DFT results

Calculations on the fourth transition state in the aqueous cleavage of the Ge-O bond of GeF3-OSi(OH)3 (a cluster model of a silicate of Ge) by acid hydrolysis with H3O⁺ (3 further explicit waters, etchant at 1 mol/L, associative path; at this point: Ge-O breaks and 2 H transfers) with ωB97M-V/SMD//B3LYP-D4 yield a Wiberg bond order between the central Ge and the leaving O of 0.05, a central Ge atomic charge (IAO) of 1.88 e and a net atomic charge of the leaving O from IAO population analysis of -0.88 e.
With PBEsol on HSE06 geometries, we obtain for platinum in an interstitial position in sapphire (aluminum oxide) (charge +1, spin 1/2, about C1 symmetry, nucleus: O with 4 Al at 1.86 to 1.99 Å, 2.48 Å from the atom with the most spin) an isotropic hyperfine interaction with the oxygen-17 nucleus of 4.88 MHz, an anisotropic part b of the ¹⁷O hyperfine interaction (A∥ = a$_{iso}$ + 2b) of 0.50 MHz, a ¹⁷O quadrupole coupling constant of 2.73 MHz and a Voronoi spin population of the atom of -0.005 electrons.
Calculations on an ordered monolayer of the amine C12H27N (R-NH2 → RNH2*, R = dodecyl) on bare CoSi2(111), ending in a Si-Co-Si trilayer (4.1 molecules per square nanometre, with 2 in the computational cell) with BEEF-vdW on rev-vdW-DF2 geometries (remark: not checked against measurements; not every molecule is bonded to the surface) yield a reaction energy per molecule relative to the uncoated surface and gas-phase molecules (negative = favorable) of -1.34 eV.
Calculations on an O atom (neighbours Zn at 1.94 Å (which has 4 O), Zn at 1.95 Å (5 O), Zn at 1.96 Å (4 O), Zn at 2.02 Å (4 O)) in amorphous In-Ga-Zn oxide (In:Ga:Zn = 2:1:2) (defect-free, quenched sample 5) with HSE06 ΔSCF on r2SCAN geometries (remark: not checked against measurements; a learned potential made the glass) yield an O 1s core-level binding energy shift relative to the O average in the defect-free film of 0.21 eV.